Crystal & System & Method & Remark & Isotropic hyperfine parameter a for In-115 [MHz] & ¹¹⁵In A-tensor principal value (smallest by absolute value) [MHz] & Principal ¹¹⁵In hyperfine coupling constant of intermediate magnitude [MHz] & ¹¹⁵In A-tensor principal value (largest by absolute value) [MHz] \\
\hline
amorphous In-Ga-Zn-O (In:Ga:Zn = 2:1:1) & In atom (neighbours O at 2.11, 2.17, 2.17, 2.18 and 2.21 Å; nearest metal Ga at 3.11 Å; 2.64 Å from the defect) at an O vacancy with one H 3.4 Å away (charge 0; as H on metal; the missing O was bonded to 3 In and 1 Zn; the metals nearest to the vacant site are Ga at 1.7 Å, In at 1.8 Å, In at 2.3 Å, Zn at 2.9 Å and In at 3.6 Å) & r²SCAN & not checked against measurements; a learned potential made the glass; this method's Ga and In couplings were 30 to 70% too small in two measured radicals; the isotropic part lacks core polarization; this form is never the stable one in HSE06 & 135 & 131 & 131 & 143 \\